DFT results

With PET-OMat-S (machine-learned potential), we obtain for BiAsO4 (I41/a) (-1.5% biaxial strain in the (110) plane, other dimensions held) a strain-induced change in total energy of 5.500 meV/atom and a ⟨σ_∥⟩ (tension positive) of -4.702 GPa.
Calculations on PtS2 (P63mc) (-0.8% biaxial strain in the (0001) plane) with r2SCAN+D3(BJ) yield a strain-induced change in total energy of 1.795 meV/atom and a ⟨σ_∥⟩ (tension positive) of -1.850 GPa.